DFT results

- SrPbTi2O6 in Fm-3m, no. 225: revTPSS (remark: doubtful: it includes the strain energy of another functional's geometry) ΔE_mix vs. Pm-3m SrTiO3 and Pm-3m PbTiO3 -0.829 meV/atom